Calculated properties

Formula & Case & Functional & Remark & Adsorbed-product state energy with respect to the isolated reactants [eV] \\
\hline
OH-terminated amorphous HfO₂ (6.7 OH nm⁻²) & reaction O-[C6H11]* + MoO2Cl2 → O-MoOCl2(O[C6H11])* at a full inhibitor layer of 3-hexyne (bound by hexyne + H* → C6H11*; 2.5 per nm²), less one molecule per cell,, supercell area of 1.19 nm² & HSE06-D3(BJ)//r2SCAN+rVV10 & not checked against measurements; one patch of a glass that a learned potential made & -0.73 \\